Relaxed structures from a DFT study of a free-standing 3.15 nm thick (100) film of OsAl (Pm-3m); 21 atomic layers, both faces Al-terminated

They can include metastable forms, forms that only their symmetry keeps from distorting, and reference structures, such as a clean host or a free molecule. Many lattices were held, and may come from another functional.

A film (11 Al and 10 Os atoms), relaxed in PBEsol:
21
Lattice="2.9976 0 0 0 2.9976 0 0 0 45" pbc="T T F"
Al 0 0 7.72
Os 1.499 1.499 8.997
Al 0 0 10.552
Os 1.499 1.499 12.043
Al 0 0 13.53
Os 1.499 1.499 15.027
Al 0 0 16.522
Os 1.499 1.499 18.011
Al 0 0 19.508
Os 1.499 1.499 21.004
Al 0 0 22.5
Os 1.499 1.499 23.996
Al 0 0 25.492
Os 1.499 1.499 26.989
Al 0 0 28.478
Os 1.499 1.499 29.973
Al 0 0 31.47
Os 1.499 1.499 32.957
Al 0 0 34.448
Os 1.499 1.499 36.003
Al 0 0 37.28

A film (11 Al and 10 Os atoms), relaxed in r2SCAN:
21
Lattice="2.9976 0 0 0 2.9976 0 0 0 45" pbc="T T F"
Al 0 0 7.697
Os 1.499 1.499 8.953
Al 0 0 10.51
Os 1.499 1.499 12.009
Al 0 0 13.502
Os 1.499 1.499 15.002
Al 0 0 16.502
Os 1.499 1.499 17.997
Al 0 0 19.5
Os 1.499 1.499 20.999
Al 0 0 22.5
Os 1.499 1.499 24.001
Al 0 0 25.5
Os 1.499 1.499 27.003
Al 0 0 28.498
Os 1.499 1.499 29.998
Al 0 0 31.498
Os 1.499 1.499 32.991
Al 0 0 34.49
Os 1.499 1.499 36.047
Al 0 0 37.303
